Calculated properties

Q: What does DFT (PBEsol) give for HfZrCN in P4/mmm (at 3 GPa)?
A: The calculated energy band gap is 0.00 eV.

Q: What does DFT (PBE) give for SnGeSi₆ in P-42m (at 6 GPa) (remark: doubtful: so small a gap may close between the k-points)?
A: The calculated energy band gap is 0.08 eV.